Calculated properties

With r2SCAN, we obtain for Ge3MoZr4(112) (I4/mcm, tetragonal) a work function of 3.8 eV.
Calculations on Cu3Sn(10-10) (P63/mmc, hexagonal) with r2SCAN+rVV10 yield a work function of 4.5 eV.
With r2SCAN, we obtain for Al2Fe2Rh(105) (I4/mmm, tetragonal) a work function of 4.7 eV.
Calculations on the (0001) surface of La3Ge2C12 (P-3m1) with r2SCAN+D4 yield a work function of 3.5 eV.
Calculations on Al2N3Sc4(01-12) (P-3m1, trigonal) with r2SCAN yield a work function of 2.7 eV.
Calculations on the (001) surface of NiRhBi4 (P21/c) (no spin) with r2SCAN+rVV10 yield a work function of 3.9 eV.
With r2SCAN, we obtain for MgPt2Sn3(101) (P42/mcm, tetragonal) a work function of 4.5 eV.
With r2SCAN, we obtain for As2Pd2Sr(103) (P4/nmm, tetragonal) a work function of 3.9 eV.